compound & symmetry & case & method & remark & isotropic ²⁹Si hyperfine parameter A$_{iso}$ [MHz] & anisotropic HF interaction constant b for ²⁹Si (defined by A∥ = a + 2b) [MHz] \\
\hline
diamond cubic Si & Fd-3m & Sb on Si's site next to interstitial Si, charge 0, spin 1/2, about Cs symmetry, nucleus: Si with 4 Si at 2.29 to 2.44 Å, part of the defect, 3.05 Å from the atom with the most spin & PBEsol on HSE06 geometries & the isotropic part lacks core polarization & -6.42 & -6.72 \\
4H-silicon carbide & - & In substituting for Si (InSi), 4H polytype, charge 0, spin 1/2, on the hexagonal site of Si, about C1 symmetry, nucleus: Si with 4 C at 1.86 to 1.90 Å, 1.86 Å from the atom with the most spin & DD-PBE0 on HSE06 geometries & the isotropic part lacks core polarization & 22.8 & -2.41 \\